Formula  Symmetry  System  Theory  Result  observed
tetragonal BaO₂  I4/mmm, no. 139  (001)-plane biaxial strain: +1.2%  vdW-DF2  strain-induced change in total energy 2.556 meV per atom; average in-plane stress (tensile positive) 1.812 GPa  -
cubic GeIn₂Li  Fm-3m, no. 225  -  DFT-PBEsol  lowest ω_opt(Γ) (< 0 if imaginary) 84.13 cm^-1  -
body-centered cubic W  -  (111)-plane biaxial strain: +1%  DFT (LDA)  calculated electronic band gap 0.00 eV  unstrained W (Im-3m): band gap 0 eV (a metal, no gap)
BeZnSe2  R3m  +1.5% biaxial strain in the (0001) plane  DFT-PBEsol  elastic tensor component C33 137.4 GPa; elastic tensor component C44 33.85 GPa; strain-induced change in total energy 3.522 meV per atom; average in-plane stress (tensile positive) 2.087 GPa; polycrystalline Poisson's ratio ν (Hill average) 0.265; longitudinal wave speed c_L in a polycrystal 4.859 km s⁻¹  -